Computed values

CuAgSn2Zn2Mn2Se8 [C2, monoclinic] was studied in HSE06, where its electronic density of states near the Fermi level (within about 0.4 eV) equals 0.148 states/eV per atom, its near-EF spin polarization equals -8.23 %, its maximum local spin moment equals 4.507 μB and its ΔE_mix vs. I-4 CuSnZnMnSe4 and I-4 AgSnZnMnSe4 equals 1.882 meV/atom. Within N12, a neutral Sb vacancy (next to 3 Pt and 1 Sb) in MnPt3Sb8 [R-3] (24-atom cell) (remark: not the ground state) is found to have an electronic density of states near the Fermi level (within about 0.4 eV) of 0.539 states/eV per atom, a near-EF spin polarization of -27.79 %, a M_tot per cell of 5.29 μB and a maximum local spin moment of 2.581 μB. The neutral B self-interstitial in MgRh3B [Pm-3m, cubic] (calculated in a cell of 35 atoms) was studied in HSE06, where its electronic density of states near the Fermi level (within about 0.4 eV) equals 0.453 states/eV per atom. Neutral interstitial B in C15 Mg2Th (calculated in a cell of 24 atoms) was studied in r2SCAN, where its electronic density of states near the Fermi level (within about 0.4 eV) equals 0.829 states/eV per atom. Ti3Ta2NbRu6 [I4mm, tetragonal] was studied in r2SCAN-L, where its electronic density of states near the Fermi level (within about 0.4 eV) equals 1.113 states/eV per atom. Within HSE12s, Se replacing P in Pa3P4 [I-43d, cubic] (substituted fraction x = 1/16) is found to have an electronic density of states near the Fermi level (within about 0.4 eV) of 0.747 states/eV per atom. Within r2SCAN, Pd substituting for Ir in Y5Ir2 [P-1] (1 in 8) is found to have an electronic density of states near the Fermi level (within about 0.4 eV) of 0.975 states/eV per atom. Pb replacing Sb in Mn2Pd4SnSb [R-3m, rhombohedral] (substituted fraction x = 1/4) was studied in PBEsol, where its electronic density of states near the Fermi level (within about 0.4 eV) equals 0.485 states/eV per atom, its near-EF spin polarization equals -15.05 %, its M_tot per cell equals 33.29 μB and its maximum local spin moment equals 3.982 μB. Within PBEsol, Pt replacing Au (site 4 of 4) in Au4In3Sn3 [P3m1, trigonal] (25% Pt substitution) is found to have an electronic density of states near the Fermi level (within about 0.4 eV) of 0.348 states/eV per atom. Within r2SCAN+D3(BJ)-ATM, Zr replacing vanadium in paramontroseite VO2 (substituted fraction x = 1/8) (remark: doubtful: the cells may differ in a second way, such as a distortion that only some of them made, so their differences needn't come from the stated change) is found to have an electronic density of states near the Fermi level (within about 0.4 eV) of 0.378 states/eV per atom and a maximum local spin moment of 1.048 μB. Pt substituting for Mn in AgCu2MnSe4 [I-42m] (1 in 4) was studied in PBEsol, where its electronic density of states near the Fermi level (within about 0.4 eV) equals 0.567 states/eV per atom, its near-EF spin polarization equals 29.56 %, its M_tot per cell equals 7.199 μB and its maximum local spin moment equals 2.957 μB. Within r2SCAN, AlB2-type BaGa2 [P6/mmm] is found to have an electronic density of states near the Fermi level (within about 0.4 eV) of 0.510 states/eV per atom. Within HISS, a neutral Cu-on-Si antisite defect (4-fold site) in Ca2Pt4CuSi3 [P-4m2, tetragonal] (calculated in a cell of 30 atoms) is found to have an electronic density of states near the Fermi level (within about 0.4 eV) of 0.359 states/eV per atom. ordered Ta0.75Nb0.25Zn [I4mm, tetragonal] was studied in r2SCAN, where its electronic density of states near the Fermi level (within about 0.4 eV) equals 0.769 states/eV per atom and its ΔE_mix vs. P4/nmm TaZn and P4/nmm NbZn equals 0.558 meV/atom. Zr2GaN [R-3m, rhombohedral] was studied in MS1, where its electronic density of states near the Fermi level (within about 0.4 eV) equals 0.364 states/eV per atom. Within OFR2, La4Ni3O8 [I4/mmm, tetragonal] is found to have an electronic density of states near the Fermi level (within about 0.4 eV) of 0.259 states/eV per atom. Within TM, a neutral vacant Cu site in InCuGa2O4 [C2/m, monoclinic] (calculated in a cell of 32 atoms) is found to have an electronic density of states near the Fermi level (within about 0.4 eV) of 0.127 states/eV per atom. A neutral vacant Ge site (next to 2 Ge and 2 Si) in Ge3Si8C [Cm, monoclinic] (calculated in a cell of 36 atoms) was studied in HSEsol+SOC, where its electronic density of states near the Fermi level (within about 0.4 eV) equals 0.061 states/eV per atom. Ir substituting for Co (next to 10 Co and 2 W) in WCo8 [I4/mmm] (1 in 24) was studied in r2SCAN+rVV10, where its electronic density of states near the Fermi level (within about 0.4 eV) equals 1.026 states/eV per atom, its near-EF spin polarization equals -45.47 %, its M_tot per cell equals 36.13 μB and its maximum local spin moment equals 1.782 μB. A neutral vacant N site (next to 4 Al) in ordered Ga0.5Al1.5NAs [Pm, monoclinic] (calculated in a cell of 32 atoms) was studied in OFR2, where its electronic density of states near the Fermi level (within about 0.4 eV) equals 0.110 states/eV per atom. Within PBEsol, Ni2Cu3Al3 [P-62m, hexagonal] is found to have an electronic density of states near the Fermi level (within about 0.4 eV) of 0.296 states/eV per atom. Within r2SCAN+SOC, Ta2Nb10Sn3As [Pmmm, orthorhombic] is found to have an electronic density of states near the Fermi level (within about 0.4 eV) of 0.934 states/eV per atom. A neutral S-on-Te antisite (next to 1 Ga and 2 In) in In2Ga2STe5 [Cm] (30-atom cell) was studied in PBEsol, where its electronic density of states near the Fermi level (within about 0.4 eV) equals 0.099 states/eV per atom. Cu3AsS4 [P-43m, cubic] was studied in optPBE-vdW, where its electronic density of states near the Fermi level (within about 0.4 eV) equals 0.399 states/eV per atom. Cu4BiP10 [R3m, rhombohedral] was studied in HSE06, where its electronic density of states near the Fermi level (within about 0.4 eV) equals 0.150 states/eV per atom. ordered SnNi2Se0.5S2.5 [Cm, monoclinic] was studied in r2SCAN, where its electronic density of states near the Fermi level (within about 0.4 eV) equals 0.542 states/eV per atom, its Voigt–Reuss–Hill shear modulus equals 27.88 GPa, its polycrystalline Young's modulus (Hill) equals 72.82 GPa, its largest normal-mode wavenumber at the simulation cell's Brillouin-zone center equals 341.6 1/cm, its ΔE_mix vs. P-3m1 SnNi2Se3 and P-3m1 SnNi2S3 equals 30.58 meV/atom and its isotropic Poisson ratio (VRH) equals 0.306. A neutral vacant Ta site in Zr3Ta2Ge3 [P6_3/mcm, hexagonal] (calculated in a cell of 32 atoms) was studied in AM05, where its electronic density of states near the Fermi level (within about 0.4 eV) equals 0.551 states/eV per atom. Within WC, Si substituting for Sb in BaZn2Sb2 [I4/mmm] (1 in 10) is found to have an electronic density of states near the Fermi level (within about 0.4 eV) of 0.250 states/eV per atom. Within PBEsol, Ta replacing Nb (next to 4 C and 2 N) in Ti3NbC2N2 [Pm, monoclinic] (substituted fraction x = 1/4) is found to have an electronic density of states near the Fermi level (within about 0.4 eV) of 0.348 states/eV per atom. Within r2SCAN, Ti4TaGe3 [C2/c, monoclinic] is found to have an electronic density of states near the Fermi level (within about 0.4 eV) of 0.748 states/eV per atom. A neutral Zr-on-Pd antisite defect (site 5 of 5) in ZrPd14Au [P4/mmm, tetragonal] (calculated in a cell of 32 atoms) was studied in r2SCAN, where its electronic density of states near the Fermi level (within about 0.4 eV) equals 0.800 states/eV per atom. Sc replacing Ti (site 3 of 3) in Ti3CrAl2C2 [P3m1, trigonal] (substituted fraction x = 1/12) was studied in HSE06, where its electronic density of states near the Fermi level (within about 0.4 eV) equals 0.319 states/eV per atom.